DFT results

clean m-WO₃(001) surface with an adsorbed W_6 cluster, unreacted with the surface | rev-vdW-DF2 (remark: the same calculation in r2SCAN+rVV10 missed its lab check; rests on an intact structure that is metastable against reacting with the surface; the flat form isn't level) | energy of the heaped or upright form relative to the flat-lying form -2.43 eV
SnF₄ (001) surface, reaction Sn* + 4 F* + 2 CO(g) → Sn vacancy + SnF4(CO)2(g) at a top Sn atom (originally bonded to 6 F), 1.65 nm² slab cell | HSE06-D3(BJ)//r²SCAN+rVV10 (remark: not checked against measurements) | overall reaction energy, normalized per atom removed 3.56 eV
amorphous In-Ga-Zn-O (In:Ga:Zn = 1:2:1), In atom (with a share of the trapped electrons; neighbours O at 2.16, 2.24, 2.26, 2.48 and 2.49 Å; nearest metal Ga at 2.72 Å; 2.92 Å from the defect) at interstitial H (charge -1; as a hydroxyl; nearest metals Ga at 2.3 Å, Ga at 2.4 Å, In at 2.5 Å, Ga at 2.6 Å and In at 2.9 Å) | r²SCAN ΔSCF (remark: not checked against measurements; a learned potential made the glass; metals trap two of the electrons, and in HSE06 such forms are almost never as stable as charge +1; includes a lasting rearrangement of the glass; without the cell's charged background, about 0.2 eV higher per unit of positive charge) | indium 3d core-level binding energy minus its mean value in the film without defects -0.02 eV
the reaction Ru(cyclo[CCHCHCHCHCH])* → Ru* + cyclo[CCHCHCHCHCH]* on Al/Ru-terminated RuAl(110) | harmonic transition-state theory on rev-vdW-DF2 (remark: this method missed its lab check on barriers; the saddle has no imaginary mode on a rigid slab) | log₁₀(k_−1/s⁻¹), reverse step, per site with θ = 1 for each reacting adsorbate, T = 300 °C 9.1
AlN (aluminum nitride), (C_N–Ti_Al) defect complex, charge +1, spin 1/2, about C3v symmetry, nucleus: Ti with 3 N at 1.92 Å and 1 C at 1.97 Å, part of the defect, 1.97 Å from the atom with the most spin | DD-PBE0 on HSE06 geometries | Voronoi spin population of the atom 0.208 electrons
dissociation step Mo(NH₂)(HI)I₂(ad) → Mo(NH₂)I₂(ad) + HI(ad) on β-Mo₂N(001) with mixed Mo/N termination | harmonic transition-state theory on RPBE//rev-vdW-DF2 (remark: close to its periodic image, so may depend on the cell's size) | log10(k_1/s⁻¹), forward step, T = 200 °C 12.2 | log10(k_1/s⁻¹), forward step, T = 300 °C 12.4 | log10(k_1/s⁻¹), forward step, T = 400 °C 12.5
monoclinic gallium oxide, (V_Ga–Hᵢ) defect complex, Ga site surrounded by 4 O atoms averaging 1.84 Å away, m_tot(q = 0) = 2 μB, m_tot(q = -1) = 1 μB, q = 0 not in its ground-state configuration | r²SCAN (remark: one charge is never the lowest (negative U); the spin is unsure; such values missed their lab check) | effective vibrational quantum ħΩ at charge 0 along the generalized coordinate Q between charge states 0 and -1 28 meV | reorganisation energy λ for q = -1, starting at the q = 0 equilibrium geometry 1.05 eV | Huang–Rhys factor in charge state -1, starting from the geometry of charge state 0 24 | effective vibrational quantum ħΩ at charge -1 along the generalized coordinate Q between charge states 0 and -1 37 meV | FWHM at 0 K of the luminescence from electron capture by a centre of charge 0 0.53 eV
clean (100) surface of copper, N atom (bonded to 2 C and Si, and to Cu of the surface) of intact adsorbed SiMe3(NMe2), coverage 0.99 × 10¹⁴ cm⁻² | r²SCAN ΔSCF on r²SCAN+rVV10 geometries (remark: its lab check passed, but had no case like this; the hole is probably overscreened in this small cell) | binding energy of the N 1s photoemission line (zero at the Fermi level, calibrated using one measured line) 399.27 eV
MgO (magnesium oxide), (B_Mg–Ti_Mg) defect complex, charge 0, spin 3/2, about C1 symmetry, nucleus: Mg with 6 O at 2.02 to 2.12 Å and 1 B at 2.53 Å, 4.26 Å from the atom with the most spin | HSE06 (remark: a state with opposed spins is lower; the ground state is unsure) | ²⁵Mg quadrupolar coupling constant C_Q -3.69 MHz | asymmetry parameter η 0.25 | Voronoi spin population of the atom 0.006 electrons | integrated s spin density inside the atomic PAW sphere 0.002 electrons
A-type lanthanum oxide, vanadium atom occupying a lanthanum lattice site, charge 0, spin 1, about C3v symmetry, nucleus: O with 5 La at 2.43 to 2.80 Å, 3.46 Å from the atom with the most spin, mean of 3 alike | r²SCAN on HSE06 geometries | electric quadrupole interaction constant eQV_zz/h of O-17 1.05 MHz | Voronoi spin population of the atom 0.003 electrons
Si(100)-(2×1) with coadsorbed NH₂ and H (one pair per dimer, all NH₂ along one edge of the dimer row), band of the Hf-N stretch of N bonded to two C and Hf (mixed with the motion of the slab's own bonds; the lower in wavenumber of 2 such; one mode per cell) at the reacting site after the step N-H* + Hf(NEtMe)4 → N-Hf(NEtMe)3* + HNEtMe, 1.2 nm² per periodic cell | r²SCAN+rVV10 (remark: not checked against measurements; the product may have lower forms; less sure, as it couples to atoms that were held) | infrared band strength per cell for out-of-plane polarisation 0.0 km/mol
the product complex of the gas-phase ligand exchange Nb(CH3)3Cl2 + BH3 → NbH(CH3)2Cl2 + BH2CH3, singlet | ωB97X-D3(BJ) | Nb–H Mayer bond order (longer extra bond linking the reactants) 0.24 | Hirshfeld fragment charge (first reactant) 0.10 e